Calculations on ordered HgSn0.5Si0.5P2 [Ama2] with CAM-B3LYP (remark: doubtful: it includes the strain energy of another functional's geometry) yield an E − E(I-4 ordering) of 61.65 meV per atom. With HSEsol, we obtain for Al2InAg3Se6 [I-42d] (remark: doubtful: it includes the strain energy of another functional's geometry) an E − E(I-4 ordering) of 0.791 meV per atom. With DFT (r2SCAN), we obtain for InAg2AsS4 [Ama2] (remark: doubtful: the cells may differ in a second way, such as a distortion that only some of them made, so their differences needn't come from the stated change) an E − E(I-4 ordering) of -41.78 meV per atom. Calculations on AlAgGeS4 [C2] with hybrid DFT (HSE06) (remark: doubtful: it includes the strain energy of another functional's geometry) yield an E − E(I-4 ordering) of 54.66 meV per atom.